Calculated properties

r2SCAN meta-GGA gives As2Mo4Se8W in Imm2 an electronic part of the relative permittivity (ε_el) of 12.21, a minimum optical vibrational frequency of 30 1/cm, a top of the phonon spectrum at Γ with the LO–TO correction applied of 347 1/cm, an average Born effective charge of W of -2.38 e and a maximum refractive index n over all polarization directions of 3.92.
r2SCAN meta-GGA predicts that CsN2O6Tl in P-6m2 has an electronic part of the relative permittivity (ε_el) of 2.51, a frequency of the softest optical mode at the Brillouin-zone center of -54 1/cm and a top of the phonon spectrum at Γ with the LO–TO correction applied of 1447 1/cm.
r2SCAN meta-GGA predicts that lithium tetraborate (Li2B4O7) in I41cd has an electronic part of the relative permittivity (ε_el) of 2.56.
r2SCAN meta-GGA gives lithium hexafluorotantalate (LiTaF6) in R-3 an electronic part of the relative permittivity (ε_el) of 2.12, a frequency of the softest optical mode at the Brillouin-zone center of 79 1/cm and a top of the phonon spectrum at Γ with the LO–TO correction applied of 703 1/cm.